First-principles data

compound; space group; system; theory; result
Ba3SnS; Pnma, #62; temperature: 300; r2SCAN+rVV10; "lattice thermal conductivity along the most conductive direction at room temperature (BTE, r2SCAN) 0.97 W/mK; average lattice thermal conductivity κL at room temperature without isotope scattering (Boltzmann transport equation, r2SCAN) 0.87 W/mK; r2SCAN+vdW average phonon linewidth-to-frequency ratio at room temperature 2.2 %; coherence fraction κC/(κP + κC) at room temperature in vdW-corrected r2SCAN 13 %; 4-phonon to total scattering rate ratio for heat-carrying modes (phonon BTE, r2SCAN, 300 K) 14 %; phonon mean-free-path at a normalised accumulated thermal conductivity of 0.5 at room temperature (Peierls–Boltzmann equation, r²SCAN) 16.9 nm"
Ta3MoNi4Si4; Pm, #6; -; r²SCAN; "ρ 10.43 g/cm^3; energy relative to the most stable decomposition products -1 meV/atom; cohesive energy of the solid 6.23 eV per atom; DOS at the Fermi level 0.49 per eV per atom"